Simulation summary

Crystal  Space group  Theory  Remark  Result
trigonal Cl6CsKPb  P312, trigonal  r2SCAN+rVV10  -  energy offset between the first and second valence bands 0.00 eV
tetragonal BiGaHf2Pt2  I-42d, tetragonal  r2SCAN shifted to the HSE06 gap  -  ordinary-ray index of refraction at a wavelength of 589 nm 5.24; c-axis refractive index at 589 nm 5.30
orthorhombic AuInTe2  Pccm, orthorhombic  r2SCAN+rVV10  -  average electron effective mass 0.26 mₑ
HoCu3Mn4O12  Im-3  r2SCAN+U  metallic, and in good metals electrons carry most of the heat  bulk modulus divided by modulus of rigidity 2.04; v_l 7.41 km/s; shear sound velocity 4.03 km/s; Debye sound velocity v_D 4.50 km/s; T_D 632 K; amorphous limit of the lattice thermal conductivity 1.9 W/(m·K)